Task: estimate the PBEsol result for cesium on the barium site (9-fold site) in Ba3SrPt2O9 (space group P-3m1) (1 of 6 replaced).
Answer: mean density of states in a window of roughly ±0.4 eV centred on EF 0.664 states/eV per atom

Task: estimate the rVV10 result for Hf4ZrS10 (space group P-3m1).
Answer: calculated largest eigenvalue gap in the neighborhood of the Fermi level 0.860 eV and calculated occupied-unoccupied gap 0.860 eV